Calculated properties

| formula | symmetry | method | net spin moment [μ_B/atom] |
|---|---|---|---|
| LaFe2BiO6 | R32, #155 | DFT (PBEsol) | 0.60 |